DFT results

amorphous Ga-Zn oxide (Ga:Zn = 2:1), O atom (neighbours Ga at 1.79 Å (which has 4 O), Ga at 1.82 Å (5 O); 3.53 Å from the defect) at an O vacancy with one H 3.0 Å away (charge -1; as H on metal; the missing O was bonded to 2 Ga and 2 Zn; the metals nearest to the vacant site are Ga at 1.1 Å, Ga at 1.7 Å, Zn at 2.5 Å, Ga at 3.2 Å and Zn at 3.4 Å) by r2SCAN meta-GGA (remark: such values missed their lab check; a learned potential made the glass; metals trap two of the electrons; includes a lasting rearrangement of the glass) → electric quadrupole coupling constant C_Q of the O-17 nucleus -4.63 MHz, asymmetry parameter η of the electric field gradient tensor 0.77
amorphous In-Ga-Zn oxide (In:Ga:Zn = 3:1:2), O atom (bonded to 3 In and 1 Zn; 3.62 Å from the defect) at interstitial H (charge -1; as a hydroxyl; nearest metals Ga at 2.3 Å, In at 2.6 Å, In at 2.8 Å, In at 2.8 Å and Ga at 3.0 Å) by HSE06 on r2SCAN geometries (remark: such values missed their lab check; a learned potential made the glass; it may ionize in a larger cell; metals trap two of the electrons, and in HSE06 such forms are almost never as stable as charge +1; the sign means little, as η is near 1) → electric quadrupole coupling constant C_Q of the O-17 nucleus -1.31 MHz
amorphous InGaZnO4 with a low mass density of 4.75 g cm⁻³, O atom (bonded to 2 Ga and 1 Zn; 2.56 Å from the defect) at an O vacancy holding one H (charge -1; as H on metal; the missing O was bonded to 2 In, 1 Ga and 1 Zn; nearest metals In at 1.7 Å, Ga at 2.0 Å, In at 2.4 Å, Zn at 2.7 Å and Zn at 3.4 Å) by LAK on r2SCAN geometries (remark: such values missed their lab check; a learned potential made the glass; it may ionize in a larger cell; metals trap two of the electrons, and in HSE06 such forms are almost never as stable as charge +1) → electric quadrupole coupling constant C_Q of the O-17 nucleus 3.86 MHz
amorphous In-Ga-Zn oxide (In:Ga:Zn = 2:3:1), O atom (bonded to 1 In and 2 Ga; 3.69 Å from the defect) at an O vacancy holding one H (charge +1; as H on metal; the missing O was bonded to 2 In, 1 Ga and 1 Zn; nearest metals Ga at 2.1 Å, In at 2.2 Å, Zn at 2.3 Å, In at 2.9 Å and Ga at 3.5 Å) by r2SCAN meta-GGA (remark: such values missed their lab check; a learned potential made the glass) → electric quadrupole coupling constant C_Q of the O-17 nucleus 5.22 MHz, asymmetry parameter η of the electric field gradient tensor 0.37